Calculated properties

| Compound | Space group | System | Theory | Result |
|---|---|---|---|---|
| Ge3Si | P-4m2 | -1.5% uniaxial strain along [001] | GFN1-xTB (tight binding) | strain energy 1.186 meV atom⁻¹; uniaxial stress σ (positive in tension) -1.035 GPa |
| B1 ZrN | - | +1.6% biaxial strain in the (110) plane, other dimensions held | PET-MAD-S 1.6 (machine-learned potential) | strain energy 9.356 meV atom⁻¹; mean biaxial stress (tension positive) 7.518 GPa |
| rhombohedral AlGaPAs | R3m, #160 | -3% uniaxial strain along [0001] | rSCAN | strain energy 9.525 meV atom⁻¹; uniaxial stress σ (positive in tension) -4.663 GPa |
| Mg2CdZnO4 | P-4m2 | +1% uniaxial strain along [001], other dimensions held | SevenNet-0 (machine-learned potential) | strain energy 0.549 meV atom⁻¹; uniaxial stress σ (positive in tension) 1.306 GPa |